DFT results

We ran HSE06 on ordered Hf0.25Zr0.5Ti0.25SiO4 in P-4m2, no. 115 and found that its average volume per atom is 10.5 Å^3/atom.
We ran r2SCAN on a neutral Cd monovacancy (VCd) in CsGdCdSe3 in Cmcm, no. 63 (36-atom host supercell) (remark: doubtful: the run may have ended in a false, metastable or unconverged electronic or spin state) and found that its calculated largest energy gap near the Fermi level is 2.043 eV and its calculated energy gap between occupied and unoccupied states is 0.202 eV. In experiments on undoped CsGdCdSe3 (Cmcm), the band gap is 2.6 eV (single crystal, (010) face).